Computed values

| Formula | Space group | Case | Functional | Remark | Isotropic hyperfine coupling constant of ¹⁷⁷Hf [MHz] | ¹⁷⁷Hf anisotropic hyperfine parameter b (A∥ = a + 2b) [MHz] |
|---|---|---|---|---|---|---|
| monoclinic HfO2 | No. 14 | scandium–hydrogen complex (Sc_Hf–H_i), charge -1, spin 1/2, about C1 symmetry, nucleus: Hf with 7 O at 2.08 to 2.24 Å, 3.34 Å from the atom with the most spin | r2SCAN on HSE06 geometries | hardly checked against measurements for such a metal; this charge is never the stable one; the orbital term is left out, and may be large; the isotropic part lacks core polarization | -19.7 | 3.93 |